Calculated properties

Cs₂SrMgI₂Br₄ in I4/mmm, no. 139; DFT-PBEsol; frequency of the lowest Γ-point optical mode (negative values denote imaginary frequencies) -28.78 cm⁻¹; ε∞ (isotropic average) 3.349; directionally averaged long-wavelength refractive index 1.830; signed birefringence (nε − nω) 0.034
TaZr₃CN₃ in Pmm2, no. 25, constrained to the HfZr₃CN₃ lattice; HSE03; computed band-gap energy 0.0 eV
CaLaCoCu in Amm2, no. 38; DFT-HSE06; volume per atom 23 Å^3/atom
half-Heusler ZrPtSn; MS1; volume per atom 21 Å^3/atom
Ta₂ZrAsP₂ in Amm2, no. 38; PET-MAD-S 1.6 (machine-learned potential); B0 156 GPa
CdCuSi in F-43m; DFT-PBEsol; C44 26.55 GPa; direction-averaged Drude plasma frequency 7.452 eV; ρ0λ averaged over transport directions 9.559 10⁻¹⁶ Ω m²; polycrystalline Poisson's ratio ν (Hill average) 0.373; polycrystalline longitudinal elastic wave velocity vl 4.348 km/s; aggregate shear-wave velocity VS 1.957 km/s
Cs₄Zn₂SnSi in Amm2, no. 38; DFT-HSE06; computed minimum direct band gap 0.886 eV
Li₅PO in P4/mmm, no. 123; DFT-PBEsol (remark: doubtful); ε∞ (isotropic average) 5.409; directionally averaged long-wavelength refractive index 2.326